Computed values

r²SCAN+rVV10 run on Cs2NaBiBr6 [Fm-3m] finished: density = 4.46 g/cm³, energy above competing phases = 8 meV/atom, cohesive energy = 2.97 eV/atom
r²SCAN+U run on Cd(VO)2(PO4)2 [P2_1/c, No. 14] finished: density = 4.08 g/cm³, energy above competing phases = -8 meV/atom
DFT (PBE) run on Zr2Ir2Pt4B [I4/mmm] finished: density = 16.14 g/cm³, cohesive energy = 6.96 eV/atom, states at Fermi level = 0.47 per eV per atom
r2SCAN meta-GGA run on Zr3Ta5V16 [P3m1, No. 156] finished: density = 8.92 g/cm³, energy above competing phases = 33 meV/atom, cohesive energy = 5.54 eV/atom, states at Fermi level = 1.08 per eV per atom